Compound, Symmetry, System, Theory, Remark, Result
gaseous GaMe(SiMe3), -, name: methyl(trimethylsilyl)gallium, G0W0@ωB97X-D3(BJ)//ωB97X-D3(BJ), not checked against measurements, "ionisation energy of occupied level 7, counted from the highest, degenerate levels grouped 13.7 eV; ionisation energy of occupied level 8, counted from the highest, degenerate levels grouped 13.8 eV; ionisation energy of occupied level 9, counted from the highest, degenerate levels grouped 14.4 eV; ionisation energy of occupied level 10, counted from the highest, degenerate levels grouped 14.6 eV; ionisation energy of occupied level 11, counted from the highest, degenerate levels grouped 15.7 eV; ionisation energy of occupied level 12, counted from the highest, degenerate levels grouped 21.6 eV"
pristine In0.5Ga0.5As(110), -, "etch step CH3Cl(g) → CH3 (on 1 As) + Cl (on 1 In) (CH3Cl breaking its C-Cl bond), lateral cell size: 1.46 nm²", r²SCAN+rVV10, "its k-points omit Γ, so the gap may be too wide; the alloy is an ordered stand-in", "position of the slab's highest filled level prior to reaction, with the vacuum level set to zero -5.39 eV; E_LUMO − E_vac of the slab before reaction -3.75 eV"
amorphous In-Ga mixed oxide with a molar In-to-Ga ratio of 1:1, -, "O atom (bonded to 3 In at 2.07 to 2.11 Å), defect-free, melt-quenched sample 7", LAK on r²SCAN geometries, such values missed their lab check; a learned potential made the glass, ¹⁷O quadrupolar coupling constant C_Q 3.79 MHz
a-SiC:H with 42 at.% H (modeled as Si40C44H60), -, "reaction Si-CH3 + H2S → Si-SH + CH4 of one molecule with one Si-CH3 bond, d(Si–C) = 1.89 Å, bond selected for a low-lying product, attacked Si 4-fold coordinated by C, leaving C bonded to 3 H and 1 Si, angles 104°, 109°, 122° to the bond", r²SCAN+rVV10, the glass is a bond-switching model; the highest of 2 saddles, calculated E_LUMO − E_HOMO at Γ for the TS cell 2.54 eV
tetragonal HfSiO4 (hafnium(IV) silicate), I41/amd, "Si-on-Hf antisite defect neighboring a Si-on-Hf antisite defect, charge 0, atom: O with 1 Si at 1.60 Å and 1 Hf at 2.10 Å, 2.7 Å from the defect", r2SCAN meta-GGA, -, O Bader charge q (ground state) -1.47 e; defect-induced change in the Bader charge on oxygen 0.01 e
reaction in which aqueous H2O2 retains its O–O bond while splitting the Nb–N bond of a NbO(OH)2-NHNbO(OH)2 cluster mimicking an oxidized niobium nitride surface, -, "3 additional explicit H₂O, etchant at 1 mol L⁻¹, path starting with binding of the new group at the metal center", r²SCAN-D4/SMD//B3LYP-D4, "this method missed its lab check; the metal has fewer neighbors than in many solids, so may react far more easily than its film; the metal may hold too few waters; ωB97M-V's barriers on metals are below measured ones; forms with a further bridge, which can be much lower, were left out", "overall free-energy barrier ΔG‡ (25 °C, largest climb from the reactants or any earlier minimum) 5.9 kJ mol⁻¹; log10(k_Eyring/s⁻¹) per bond at 25 °C with 1 mol/L etchant 11.8"
clean MgO(100) surface, -, "reaction Mg* + Zn(CH3)2(g) → [1 Zn in Mg's place]* + Mg(CH3)2(g) at a top Mg atom (originally bonded to 5 O), in-plane supercell area: 1.41 nm2", rev-vdW-DF2//r²SCAN+rVV10, not checked against measurements, reaction energy ΔE of the surface conversion 2.98 eV
reaction HI* → H* + I* on Si-terminated PtSi(011) (axes b < a < c) precovered with 6.3 I per nm², -, periodic surface cell of 1.58 square nanometres, r²SCAN+rVV10//rev-vdW-DF2, not checked against measurements; the surface itself rearranges, "reaction energy E_rxn, non-interacting separate adsorbates 0.01 eV"
W monomer on Al(111) with a quarter of the first-layer atoms replaced by Ag, -, -, r²SCAN+rVV10, "this method missed its lab check on metal adatoms; a lower site may have been missed; functionals disagree on its spin; the added element's arrangement is assumed; one such structure, met by chance", "adsorption energy referenced to the free atom, for the incorporated or reconstructed state -7.279 eV"
orthorhombic LuSi (lutetium monosilicide), Cmcm, "random substitution of silicon by lutetium, 6.2 defects per 100 lattice sites, i.e. 12% of the Si sublattice", LDA on PBEsol geometries, "many defects may have changed form on relaxing; a cell changed shape, which a film might not allow", "electronic density of states at the Fermi energy, N(EF) 0.61 states/(eV atom)"
perovskite-type BaZrO3 in which yttrium replaces 1 of the zirconium atoms and fluorine replaces 1 of the oxygen atoms in 8 formula units, -, "energetically preferred among the configurations studied, no residual stress, space group No. 8 (Cm), a ≤ b ≤ c (pseudocubic), monodomain at 0 K with strain held fixed", DFT (PBEsol), "the same calculation in r2SCAN+rVV10 missed its lab check; the cell is polar, so this may be a frozen ferroelectric's response", isotropic average of the static dielectric tensor 49.4; εa(0) 54.3; static relative permittivity along the b axis 46.9; zero-frequency relative permittivity for E ∥ c 46.9
polar o-phase (Pca21) HfO2 (010) film with 2 layers of metal ions and vacuum on both sides, -, "polar axis along c, 2 H2O adsorbed on each surface per 26 Å² cell", r²SCAN on r²SCAN+rVV10 geometries, the same calculation in r2SCAN+rVV10 missed its lab check, "surface energy σ (mean of both faces, relative to the crystal and free H2O at 0 K) -0.17 J m⁻²"